DFT results

According to vdW-DF2, atomic O adsorbed on the clean NiAl(110) surface (coverage of 1.08 nm⁻²) has a shortest bond length between an O atom of the adsorbate and an Al atom of the surface of 1.81 Å.
According to rev-vdW-DF2, Al(hfac)(CH3) adsorbed on Al-terminated θ-CuAl2(001) (hfac: hexafluoroacetylacetonate) has a closest O(ads)–Al(surf) contact of 1.86 Å, a closest C(ads)–Al(surf) contact of 2.10 Å, a d_max(Al-C) within the adsorbate of 2.47 Å, a d_max(Al-O) within the adsorbate of 1.88 Å, a d_O–C of the adsorbed species of 1.53 Å and a longest C–C bond in the adsorbed species of 1.53 Å.